Relaxed structures from a DFT study of Au on Si's site next to interstitial Li in Si (Fd-3m)

They can include metastable forms and reference structures, such as a clean host or a free molecule. Learned potentials proposed many of the starting structures, and made any amorphous part.

A periodic cell (AuLiSi255, charge +1, net moment 1 μB), relaxed in r2SCAN:
257
Lattice="-10.8885 10.8885 10.8885 10.8885 -10.8885 10.8885 10.8885 10.8885 -10.8885" pbc="T T T"
Si 10.883 8.165 -8.167
Si 9.526 6.805 -6.805
Si 14.955 6.796 -6.798
Si 6.809 9.529 -6.805
Si 12.24 9.529 -6.806
Si 8.166 8.167 -5.445
Si 13.597 8.166 -5.446
Si 5.452 10.892 -5.444
Si 10.883 10.89 -5.443
Si 6.804 6.807 -4.085
Si 12.244 6.804 -4.085
Si 4.09 9.534 -4.082
Si 9.524 9.529 -4.084
Si 6.81 12.248 -4.078
Si 4.09 14.97 -4.082
Si 2.726 5.445 -2.722
Si 8.166 5.443 -2.727
Si 13.615 5.447 -2.734
Si 5.448 8.165 -2.72
Si 10.885 8.168 -2.726
Si 2.747 10.887 -2.702
Si 8.167 10.885 -2.716
Si 5.45 13.611 -2.72
Si 6.804 4.082 -1.368
Si 12.261 4.084 -1.378
Si 4.086 6.805 -1.36
Si 9.527 6.806 -1.37
Si 14.968 6.801 -1.358
Si 6.809 9.521 -1.354
Si 12.239 9.522 -1.355
Si 9.525 12.248 -1.355
Si 1.367 14.974 -1.35
Si 1.375 9.537 -1.344
Si 4.1 12.254 -1.345
Si 13.68 2.732 -0.07
Si 2.715 2.722 -0.006
Si 8.174 2.724 -0.013
Si 0.003 5.438 0.007
Si 5.447 5.438 0
Si 10.898 5.447 -0.02
Si 2.731 8.162 0.01
Si 8.168 8.152 0.006
Si 13.609 8.164 0.001
Si 0.002 10.888 0.012
Si 5.455 10.883 0.01
Si 10.881 10.885 0.007
Si 2.728 13.61 0.007
Si -0.002 16.331 0.004
Si 2.711 19.05 -0.01
Si 6.772 1.382 1.328
Si 12.348 1.366 1.262
Si 9.558 4.067 1.341
Si 14.988 4.084 1.349
Si 9.534 -1.314 1.374
Si 1.354 1.36 1.354
Si 17.698 1.36 1.355
Si -1.364 4.08 1.362
Si 4.072 4.086 1.354
Si 1.359 6.806 1.364
Si 6.817 6.778 1.371
Si 12.252 6.797 1.358
Si -1.361 9.529 1.37
Si 4.094 9.52 1.369
Si 9.526 9.517 1.365
Si 1.368 12.249 1.368
Si 6.812 12.249 1.367
Si -1.361 14.971 1.367
Si 4.088 14.974 1.365
Si 1.357 17.695 1.362
Si 11.017 2.696 2.593
Si 10.884 -2.694 2.726
Si 16.336 -2.718 2.723
Si 2.709 0 2.719
Si 8.114 0.042 2.69
Si 13.627 0.013 2.707
Si 19.055 -0.001 2.719
Si -0.003 2.719 2.721
Si 5.426 2.722 2.717
Si 16.342 2.723 2.717
Si -2.72 5.442 2.724
Si 2.718 5.442 2.723
Si 8.189 5.403 2.727
Si 13.63 5.447 2.712
Si 5.455 8.15 2.724
Si 0 8.165 2.726
Si 10.888 8.153 2.722
Si -2.724 10.89 2.727
Si 2.729 10.883 2.725
Si 8.169 10.881 2.724
Si 0 13.608 2.724
Si 5.448 13.61 2.723
Si -2.724 16.332 2.725
Si 2.715 16.327 2.719
Si 6.749 -1.385 4.035
Au 9.566 1.51 4.043
Si 9.532 -4.071 4.078
Si 14.965 -4.069 4.081
Si 12.236 -1.314 4.076
Si -1.364 1.362 4.083
Si 4.066 1.366 4.079
Si 14.984 1.362 4.08
Si 6.807 4.048 4.085
Si -4.08 4.082 4.085
Si 1.355 4.083 4.082
Si 12.269 4.067 4.052
Si -1.362 6.805 4.084
Si 4.085 6.795 4.082
Si 9.529 6.787 4.081
Si -4.084 9.529 4.086
Si 1.365 9.525 4.083
Si 6.809 9.518 4.083
Si 12.245 9.517 4.084
Si 4.089 12.247 4.083
Si 9.527 12.246 4.083
Si -1.362 12.25 4.085
Si 1.359 14.968 4.085
Si 10.886 -5.438 5.443
Si 16.326 -5.436 5.444
Si 8.166 -2.72 5.444
Si 13.605 -2.697 5.444
Si -2.722 2.724 5.449
Si 2.708 2.722 5.449
Si 13.623 2.725 5.436
Si -5.44 5.444 5.444
Si -0.003 5.444 5.445
Si 5.445 5.431 5.45
Si 10.883 5.403 5.421
Si -2.722 8.167 5.443
Si 2.725 8.16 5.445
Si 8.17 8.153 5.44
Si 13.604 8.152 5.442
Si 0.003 10.888 5.443
Si 5.45 10.883 5.439
Si 10.886 10.882 5.441
Si -2.727 13.612 5.443
Si 2.727 13.61 5.44
Si -0.003 16.331 5.442
Si 5.4 -0.003 5.457
Li 8.144 0.034 5.466
Si 10.92 0.042 5.495
Si 8.057 2.674 5.552
Si 9.529 -6.803 6.801
Si 6.801 -4.077 6.809
Si 12.257 -4.08 6.796
Si 4.061 -1.372 6.821
Si 1.35 1.362 6.811
Si 12.282 1.381 6.837
Si 9.525 4.047 6.802
Si -1.362 4.087 6.811
Si 4.062 4.089 6.808
Si -4.082 6.807 6.805
Si 1.356 6.807 6.803
Si 6.808 6.795 6.802
Si 12.239 6.778 6.793
Si -1.362 9.529 6.801
Si 4.088 9.522 6.799
Si 9.527 9.518 6.801
Si -4.089 12.248 6.8
Si 1.366 12.249 6.8
Si 6.823 12.245 6.787
Si -1.363 14.97 6.802
Si 4.09 14.972 6.798
Si 9.575 -1.385 6.86
Si 6.679 1.394 6.931
Si 5.474 13.612 8.136
Si 8.17 -5.442 8.162
Si 10.925 -2.754 8.212
Si 5.438 -2.724 8.172
Si 2.704 0 8.177
Si 8.153 -0.003 8.21
Si -0.007 2.725 8.174
Si 10.893 2.722 8.183
Si 8.16 5.431 8.164
Si 13.61 5.438 8.163
Si -2.723 5.453 8.173
Si 2.709 5.452 8.174
Si 10.885 8.15 8.155
Si -5.447 8.165 8.162
Si -0.001 8.17 8.162
Si 5.445 8.161 8.164
Si -2.723 10.892 8.158
Si 2.731 10.888 8.157
Si 8.17 10.883 8.16
Si -5.447 13.611 8.16
Si 0.005 13.612 8.157
Si 5.348 2.757 8.262
Si 6.811 -6.805 9.52
Si 12.245 -6.803 9.522
Si 9.519 -4.092 9.543
Si 6.789 -1.372 9.549
Si 9.531 1.366 9.544
Si -4.079 4.085 9.529
Si 1.351 4.088 9.536
Si 6.802 4.089 9.548
Si -6.807 6.805 9.524
Si -1.36 6.82 9.534
Si 4.082 6.807 9.528
Si 9.528 6.795 9.525
Si -4.085 9.534 9.52
Si 1.365 9.527 9.517
Si 6.811 9.522 9.522
Si 12.241 9.52 9.516
Si 4.128 12.245 9.482
Si 9.527 12.247 9.521
Si -6.822 12.254 9.51
Si -1.358 12.251 9.514
Si 4.029 1.351 9.581
Si 8.17 -8.167 10.883
Si 5.456 -5.441 10.883
Si 8.167 -2.722 10.901
Si 5.433 0 10.906
Si -2.722 2.724 10.893
Si 2.687 2.729 10.922
Si 8.161 2.722 10.902
Si -5.445 5.445 10.884
Si -0.005 5.457 10.896
Si 5.436 5.452 10.901
Si -2.723 8.192 10.894
Si 2.722 8.173 10.888
Si 8.165 8.16 10.884
Si -5.465 10.887 10.863
Si 0.014 10.902 10.872
Si 5.453 10.888 10.879
Si 10.885 10.883 10.881
Si -4.074 6.809 12.241
Si -6.823 9.537 12.234
Si 4.093 9.527 12.244
Si 9.527 9.524 12.245
Si 6.807 -4.085 12.255
Si 4.076 -1.367 12.259
Si 1.341 1.357 12.269
Si 6.799 1.362 12.26
Si -1.362 4.089 12.252
Si 4.074 4.088 12.259
Si 1.356 6.822 12.253
Si 6.807 6.807 12.254
Si 5.448 -2.721 13.613
Si 2.715 -0.004 13.617
Si -0.01 2.726 13.62
Si 5.436 2.725 13.617
Si -2.722 5.451 13.612
Si 2.714 5.457 13.615
Si -5.49 8.134 13.573
Si 4.092 -4.083 14.972
Si 4.076 1.36 14.973
Si -4.08 4.085 14.97
Si 1.358 4.089 14.972
Si 6.799 4.087 14.972
Si 5.437 -0.003 16.331
Si -2.714 2.723 16.324
Si 2.717 2.724 16.332
Si -5.44 5.447 16.328
Si 4.076 -1.368 17.689
Si 1.354 1.36 17.687
Si 4.081 4.085 17.689
Si 2.711 -0.006 19.044
Si -0.002 2.722 19.05

A periodic cell (AuLiSi255, charge +1, net moment 1 μB), relaxed in HSE06:
257
Lattice="-10.8781 10.8781 10.8781 10.8781 -10.8781 10.8781 10.8781 10.8781 -10.8781" pbc="T T T"
Si 10.873 8.159 -8.16
Si 9.517 6.799 -6.799
Si 14.942 6.792 -6.791
Si 6.803 9.521 -6.799
Si 12.229 9.521 -6.8
Si 8.159 8.16 -5.44
Si 13.584 8.159 -5.441
Si 5.448 10.882 -5.439
Si 10.873 10.881 -5.438
Si 6.799 6.801 -4.082
Si 12.232 6.797 -4.082
Si 4.088 9.526 -4.078
Si 9.516 9.52 -4.079
Si 6.804 12.237 -4.074
Si 4.087 14.958 -4.078
Si 2.724 5.441 -2.72
Si 8.158 5.439 -2.725
Si 13.603 5.443 -2.732
Si 5.443 8.158 -2.718
Si 10.875 8.16 -2.723
Si 2.746 10.877 -2.698
Si 8.16 10.875 -2.713
Si 5.446 13.599 -2.717
Si 6.798 4.08 -1.368
Si 12.25 4.081 -1.377
Si 4.083 6.8 -1.359
Si 9.518 6.799 -1.368
Si 14.954 6.795 -1.357
Si 6.803 9.511 -1.352
Si 12.228 9.513 -1.353
Si 9.516 12.237 -1.353
Si 1.375 9.53 -1.342
Si 4.097 12.244 -1.343
Si 1.367 14.962 -1.348
Si 13.67 2.732 -0.073
Si 2.712 2.72 -0.007
Si 8.168 2.724 -0.015
Si 0.003 5.435 0.006
Si 5.442 5.434 -0.001
Si 10.888 5.441 -0.019
Si 8.161 8.143 0.006
Si 2.729 8.155 0.01
Si 13.596 8.157 0.001
Si 0.003 10.879 0.013
Si 5.45 10.873 0.01
Si 10.871 10.875 0.007
Si 2.726 13.599 0.007
Si -0.001 16.316 0.005
Si 2.709 19.033 -0.01
Si 6.761 1.388 1.321
Si 12.344 1.359 1.253
Si 9.552 4.06 1.34
Si 14.975 4.081 1.348
Si 9.528 -1.309 1.373
Si 1.352 1.36 1.352
Si 17.683 1.36 1.353
Si -1.362 4.077 1.36
Si 4.067 4.084 1.352
Si 1.358 6.801 1.362
Si 6.812 6.77 1.37
Si 12.24 6.791 1.357
Si -1.359 9.521 1.369
Si 4.091 9.511 1.367
Si 9.517 9.508 1.363
Si 1.368 12.238 1.367
Si 6.806 12.238 1.366
Si -1.358 14.958 1.366
Si 4.086 14.961 1.364
Si 1.357 17.679 1.361
Si 11.015 2.686 2.582
Si 10.874 -2.69 2.724
Si 16.322 -2.715 2.72
Si 2.706 0.001 2.717
Si 8.098 0.045 2.679
Si 13.617 0.013 2.704
Si 19.038 0 2.716
Si -0.003 2.717 2.718
Si 5.418 2.722 2.714
Si 16.327 2.722 2.714
Si -2.717 5.438 2.722
Si 2.715 5.438 2.72
Si 8.183 5.395 2.724
Si 13.617 5.441 2.709
Si 5.451 8.141 2.722
Si 10.878 8.145 2.719
Si 0.001 8.159 2.724
Si -2.721 10.881 2.725
Si 2.728 10.873 2.722
Si 8.161 10.872 2.722
Si 0.001 13.596 2.722
Si 5.444 13.598 2.721
Si -2.721 16.317 2.722
Si 2.713 16.313 2.716
Si 6.743 -1.381 4.033
Au 9.552 1.524 4.046
Si 12.257 4.059 4.046
Si 9.524 -4.065 4.074
Si 14.95 -4.062 4.078
Si 12.224 -1.309 4.07
Si -1.362 1.361 4.079
Si 4.061 1.366 4.075
Si 14.972 1.362 4.076
Si 6.801 4.041 4.08
Si -4.076 4.079 4.081
Si 1.353 4.079 4.078
Si -1.36 6.799 4.08
Si 4.082 6.788 4.078
Si 9.52 6.78 4.077
Si -4.08 9.52 4.082
Si 1.365 9.516 4.079
Si 6.803 9.509 4.078
Si 12.234 9.508 4.081
Si -1.36 12.24 4.081
Si 4.086 12.236 4.079
Si 9.519 12.235 4.079
Si 1.359 14.955 4.081
Si 5.444 -5.435 5.434
Si 10.876 -5.431 5.438
Si 16.31 -5.429 5.439
Si 8.159 -2.715 5.438
Si 13.591 -2.69 5.438
Si -2.718 2.722 5.444
Si 2.705 2.72 5.444
Si 13.612 2.724 5.43
Si -5.434 5.439 5.439
Si -0.003 5.439 5.44
Si 5.442 5.425 5.444
Si 10.873 5.395 5.414
Si 8.162 8.146 5.435
Si 13.591 8.143 5.437
Si -2.719 8.16 5.438
Si 2.724 8.153 5.439
Si 0.004 10.878 5.437
Si 5.446 10.873 5.434
Si 10.876 10.872 5.436
Si -2.725 13.6 5.438
Si 2.726 13.598 5.435
Si -0.003 16.316 5.436
Si 5.393 -0.003 5.452
Li 8.13 0.033 5.468
Si 10.918 0.045 5.499
Si 8.034 2.668 5.562
Si 9.52 -6.795 6.794
Si 6.795 -4.071 6.802
Si 12.247 -4.074 6.789
Si 4.056 -1.372 6.815
Si 1.349 1.362 6.805
Si 12.276 1.388 6.836
Si 9.517 4.041 6.796
Si -1.361 4.085 6.805
Si 4.058 4.086 6.801
Si -4.077 6.801 6.799
Si 1.355 6.801 6.796
Si 6.801 6.789 6.796
Si 12.227 6.77 6.785
Si -1.36 9.521 6.794
Si 4.085 9.513 6.792
Si 9.519 9.509 6.794
Si -4.085 12.237 6.793
Si 1.366 12.238 6.793
Si 6.817 12.234 6.78
Si -1.362 14.957 6.795
Si 4.087 14.959 6.792
Si 9.564 -1.381 6.854
Si 6.663 1.384 6.934
Si 10.876 8.141 8.146
Si -2.72 10.882 8.149
Si 2.729 10.878 8.148
Si 0.006 13.6 8.148
Si 5.47 13.6 8.127
Si 8.163 -5.435 8.153
Si 5.433 -2.721 8.165
Si 10.917 -2.749 8.203
Si 2.701 0.001 8.169
Si 8.146 -0.003 8.205
Si -0.007 2.724 8.167
Si 10.883 2.721 8.179
Si -2.72 5.449 8.166
Si 2.707 5.448 8.165
Si 8.153 5.425 8.155
Si 13.598 5.434 8.155
Si -5.441 8.158 8.154
Si -0.001 8.163 8.153
Si 5.441 8.154 8.156
Si 8.163 10.873 8.152
Si -5.442 13.599 8.152
Si 5.339 2.758 8.258
Si 6.806 -6.797 9.51
Si 12.234 -6.795 9.512
Si 9.51 -4.086 9.533
Si 6.782 -1.372 9.541
Si 9.522 1.366 9.536
Si -4.074 4.082 9.52
Si 1.35 4.086 9.527
Si 6.796 4.086 9.539
Si -6.8 6.8 9.515
Si -1.358 6.816 9.525
Si 4.078 6.801 9.519
Si 9.52 6.788 9.515
Si -4.081 9.526 9.51
Si 1.365 9.517 9.506
Si 6.805 9.513 9.512
Si 12.23 9.511 9.506
Si -6.816 12.244 9.5
Si -1.357 12.24 9.504
Si 4.126 12.234 9.472
Si 4.023 1.349 9.574
Si 8.163 -8.158 10.872
Si 5.451 -5.435 10.873
Si 8.16 -2.719 10.892
Si 5.428 0.001 10.896
Si -2.719 2.723 10.883
Si 2.684 2.728 10.913
Si 8.153 2.72 10.892
Si -5.439 5.441 10.874
Si 5.432 5.448 10.891
Si -0.005 5.454 10.885
Si -2.719 8.188 10.884
Si 2.721 8.166 10.877
Si 8.159 8.152 10.873
Si -5.461 10.877 10.851
Si 0.016 10.892 10.858
Si 5.449 10.878 10.868
Si 10.875 10.873 10.87
Si 6.801 -4.081 12.243
Si 4.073 -1.365 12.247
Si 6.792 1.362 12.249
Si -1.36 4.086 12.241
Si 4.07 4.086 12.247
Si -4.069 6.804 12.229
Si 1.356 6.818 12.242
Si 6.802 6.801 12.242
Si -6.817 9.53 12.222
Si 4.091 9.517 12.232
Si 9.518 9.516 12.233
Si 1.339 1.356 12.258
Si 5.442 -2.718 13.6
Si 2.712 -0.004 13.604
Si -0.01 2.724 13.607
Si 5.43 2.724 13.604
Si -2.719 5.447 13.599
Si 2.712 5.454 13.602
Si -5.484 8.129 13.559
Si 4.088 -4.08 14.957
Si 4.072 1.359 14.959
Si -4.075 4.083 14.955
Si 1.357 4.086 14.957
Si 6.792 4.085 14.958
Si 5.432 -0.003 16.316
Si -2.711 2.722 16.308
Si 2.714 2.723 16.316
Si 4.072 -1.367 17.672
Si 1.353 1.36 17.67
Si 4.077 4.082 17.672
Si 2.709 -0.005 19.025
Si -0.001 2.72 19.032
Si -1.359 1.358 20.39

A periodic cell (AuLiSi255), relaxed in r2SCAN:
257
Lattice="-10.8885 10.8885 10.8885 10.8885 -10.8885 10.8885 10.8885 10.8885 -10.8885" pbc="T T T"
Si 14.963 6.807 -6.806
Si 6.824 9.509 -6.809
Si 12.233 9.511 -6.806
Si 9.527 12.242 -6.807
Si 6.81 14.965 -6.806
Si 5.452 5.448 -5.442
Si 16.322 5.45 -5.439
Si 10.88 5.453 -5.438
Si 8.175 8.158 -5.44
Si 13.603 8.163 -5.44
Si 5.474 10.859 -5.442
Si 10.885 10.881 -5.442
Si 8.169 13.603 -5.444
Si 4.09 4.089 -4.08
Si 9.528 4.088 -4.072
Si 14.959 4.094 -4.072
Si 6.812 6.804 -4.075
Si 12.245 6.805 -4.072
Si 4.094 9.52 -4.078
Si 9.529 9.521 -4.075
Si 6.813 12.239 -4.078
Si 4.098 14.961 -4.084
Si 5.446 2.719 -2.72
Si 10.884 2.734 -2.699
Si 16.326 2.733 -2.716
Si 8.169 5.447 -2.706
Si 13.599 5.449 -2.699
Si 5.453 8.162 -2.711
Si 10.886 8.165 -2.706
Si 2.727 10.878 -2.721
Si 8.171 10.881 -2.711
Si 5.455 13.607 -2.721
Si 2.738 16.331 -2.729
Si 14.969 1.364 -1.359
Si 6.813 4.072 -1.353
Si 4.068 6.809 -1.367
Si 4.082 12.251 -1.365
Si 9.524 1.369 -1.342
Si 12.235 4.098 -1.324
Si 9.534 6.799 -1.334
Si 6.81 9.523 -1.338
Si 10.889 -0.002 0.004
Si 2.708 2.712 -0.007
Si 8.169 2.732 0.035
Si 13.609 2.724 0.01
Si 19.056 2.717 -0.008
Si 5.402 5.409 -0.026
Si 2.711 8.166 0
Si 8.175 8.16 0.029
Si 13.604 8.164 0.032
Si 5.44 10.894 0.001
Si 2.718 13.615 -0.008
Si 2.714 19.052 -0.02
Si 10.876 5.458 0.064
Si 1.355 17.694 1.346
Si 9.528 -1.364 1.362
Si 1.35 1.346 1.351
Si 6.797 1.35 1.365
Si 12.25 1.355 1.364
Si 17.698 1.355 1.353
Si 4.062 4.062 1.367
Si 9.504 4.107 1.434
Si 14.978 4.083 1.364
Si 6.755 6.729 1.359
Si 1.353 6.805 1.363
Si 12.23 6.832 1.429
Si -1.363 9.528 1.362
Si 4.065 9.54 1.354
Si 9.607 9.582 1.353
Si 1.352 12.257 1.354
Si 6.793 12.269 1.353
Si 4.076 14.981 1.353
Si 10.892 -2.723 2.722
Si 2.696 -0.026 2.716
Si 8.164 -0.007 2.723
Si 13.619 -0.008 2.72
Si 19.059 -0.008 2.715
Si -0.004 2.713 2.716
Si 5.392 2.665 2.721
Si 10.897 2.713 2.734
Si 16.341 2.714 2.72
Si -2.721 5.441 2.721
Si 2.711 5.44 2.721
Si 13.62 5.438 2.733
Si -0.005 8.169 2.724
Si 5.407 8.173 2.716
Li 8.162 8.178 2.743
Si -2.72 10.897 2.718
Si 2.706 10.9 2.721
Si 8.162 10.927 2.715
Si -0.006 13.619 2.717
Si 5.433 13.628 2.721
Si -2.714 16.34 2.713
Si 2.714 16.339 2.716
Si -0.007 19.047 2.713
Si 8.086 5.392 2.839
Si 10.942 8.249 2.828
Si 9.527 -4.081 4.083
Si 14.98 -4.082 4.081
Si 6.799 -1.366 4.08
Si 12.257 -1.365 4.083
Si 4.045 1.322 4.085
Si 15.016 1.317 4.08
Si 9.528 1.35 4.084
Si 6.728 4.006 4.087
Si 12.342 3.992 4.087
Si 1.354 4.075 4.081
Si -1.363 6.806 4.083
Si 4.069 6.799 4.088
Si -4.078 9.534 4.08
Si 1.351 9.536 4.085
Si 6.692 9.642 4.112
Si -1.362 12.258 4.082
Si 4.033 12.3 4.075
Si -4.066 14.988 4.083
Si 1.342 14.991 4.08
Si -1.36 17.693 4.081
Au 9.572 6.767 4.178
Si 10.89 -5.442 5.44
Si 8.162 -2.723 5.444
Si 13.619 -2.725 5.445
Si 5.438 -0.009 5.444
Si 10.893 -0.007 5.443
Si 2.712 2.712 5.443
Si 8.162 2.709 5.441
Si 13.676 2.657 5.45
Si 11.002 5.327 5.402
Si -5.437 5.44 5.443
Si -0.002 5.444 5.439
Si 5.425 5.428 5.44
Si -2.721 8.172 5.445
Si 2.711 8.171 5.441
Si 8.077 8.251 5.375
Si -5.436 10.895 5.444
Si -0.005 10.9 5.449
Si -2.719 13.619 5.449
Si 5.358 10.975 5.472
Si 2.69 13.643 5.453
Si 9.523 9.519 6.749
Si 9.527 -6.8 6.803
Si 6.799 -4.082 6.809
Si 12.248 -4.081 6.801
Si 4.081 -1.367 6.807
Si 9.527 -1.364 6.802
Si 12.26 1.347 6.804
Si 1.355 1.355 6.808
Si 6.804 1.352 6.802
Si -1.363 4.086 6.8
Si 4.069 4.077 6.807
Si 9.561 4.065 6.769
Si -4.08 6.807 6.802
Si 1.356 6.806 6.803
Si 6.811 6.809 6.751
Si 12.265 6.771 6.767
Si -6.797 9.529 6.801
Si -1.362 9.534 6.809
Si 4.066 9.53 6.809
Si -4.077 12.252 6.808
Si 1.351 12.263 6.816
Si 6.803 12.267 6.809
Si 8.189 5.447 8.111
Si 10.885 8.143 8.11
Si 5.45 8.164 8.144
Si 8.169 10.881 8.142
Si 10.887 -8.161 8.163
Si 8.165 -5.442 8.165
Si 13.604 -5.445 8.161
Si 5.438 -2.723 8.175
Si 10.886 -2.724 8.164
Si 2.726 -0.001 8.168
Si 8.166 -0.005 8.164
Si 0.001 2.731 8.159
Si 5.446 2.722 8.158
Si 10.89 2.705 8.161
Si -2.72 5.447 8.163
Si 2.717 5.446 8.163
Si -5.44 8.167 8.164
Si -0.002 8.168 8.165
Si -2.72 10.896 8.176
Si 2.712 10.895 8.172
Si 6.806 -6.801 9.529
Si 12.244 -6.804 9.527
Si 4.077 -4.079 9.544
Si 9.526 -4.082 9.527
Si 1.373 -1.367 9.534
Si 6.807 -1.362 9.527
Si 12.245 -1.363 9.526
Si -1.364 1.379 9.519
Si 4.088 1.364 9.526
Si 9.53 1.353 9.525
Si -4.081 4.088 9.526
Si 1.36 4.089 9.527
Si 6.821 4.096 9.492
Si 12.251 4.082 9.509
Si -6.798 6.803 9.523
Si -1.361 6.807 9.526
Si 4.087 6.807 9.514
Si 9.529 6.804 9.497
Si -4.082 9.526 9.527
Si 1.357 9.527 9.528
Si 6.809 9.524 9.508
Si 12.237 9.512 9.492
Si -6.808 12.245 9.526
Si 9.526 12.245 9.513
Si 5.447 -5.444 10.892
Si 10.884 -5.444 10.888
Si 8.167 -2.722 10.889
Si 0.036 0.046 10.859
Si 5.452 0.004 10.886
Si 10.885 -0.004 10.889
Si -2.721 2.734 10.888
Si 2.733 2.737 10.882
Si 8.17 2.73 10.869
Si -5.441 5.448 10.888
Si 0 5.449 10.888
Si 5.458 5.448 10.867
Si 10.888 5.445 10.867
Si -2.722 8.166 10.889
Si 2.727 8.166 10.881
Si 8.171 8.162 10.867
Si -5.448 10.882 10.886
Si 5.448 10.885 10.878
Si 10.885 10.875 10.866
Si 9.526 -6.81 12.246
Si 6.813 1.373 12.24
Si 4.099 4.095 12.239
Si 9.528 4.089 12.235
Si 1.366 6.807 12.247
Si 6.812 6.807 12.235
Si -6.817 9.52 12.24
Si 4.089 9.523 12.242
Si 9.526 9.521 12.235
Si 6.808 -4.083 12.251
Si 4.095 -1.352 12.253
Si 1.383 1.383 12.255
Si -1.36 4.092 12.251
Si -4.084 6.807 12.25
Si 5.451 -2.72 13.612
Si 2.779 0.053 13.609
Si 0.005 2.734 13.609
Si 5.471 2.748 13.605
Si -2.724 5.449 13.612
Si 2.732 5.448 13.604
Si -5.453 8.165 13.607
Si 5.452 8.162 13.603
Si 4.094 -4.083 14.972
Si 1.437 -1.284 14.971
Si -1.355 1.376 14.976
Si 4.122 1.4 14.973
Si -4.091 4.093 14.974
Si 1.37 4.091 14.97
Si 2.733 -2.718 16.328
Si 0.016 0.017 16.326
Si -2.726 2.734 16.33
Si 2.732 2.732 16.332
Si 1.367 1.374 17.694
Si 2.722 -0.002 19.046
